Computed values

1. an N vacancy with added H and F near the interface of Si3N4 on the polar faces of GaN, 1.2 Å into the amorphous Si3N4 from interface 1, the Ga face, (0001), of GaN against Si3N4: TASK (remark: one site in one model; the glass itself may hold the carrier; the same calculation in HSE06 missed its lab check) Et − Ev (+3/+1), GaN 0.94 eV
2. nitrogen vacancy near the HfO2/GaN(0001) interface, 1.5 Å into the GaN from interface 1, the Ga face, (0001), of GaN against HfO2: HISS (remark: one site in one model; a metastable level in HSE06; the defect moves or rebonds away from this site; includes a wider rearrangement of the stack; the same calculation in HSE06 missed its lab check) Et − Ev (+3/+2), GaN 2.11 eV, Et − Ev (+2/+1), GaN 1.84 eV
3. Ga dangling bond with three N back-bonds plus an added S atom near the interface between SiO2 and the polar faces of GaN, 0.7 Å into the GaN from interface 1, the Ga face, (0001), of GaN against SiO2: HSE06 (remark: one site in one model; a metastable level; a lower structure may be missing; the passivant doesn't stay bonded at the defect; the defect moves or rebonds away from this site; its rebonding leaves an atom further out short of a bond; its depth differs with its charge; this method missed its lab check) Et − Ev (+5/+4), GaN 2.13 eV